1. IrTi4Zr (space group C2/m), (010) face, 6.7-Å-thick slab: HSE12 calculated band-gap energy 0.00 eV
2. SnGe11 (space group R3), neutral germanium-on-tin antisite, 48-atom supercell, Sn-rich conditions: BEEF-vdW (remark: doubtful: it includes the strain energy of another functional's geometry) formation energy -0.48 eV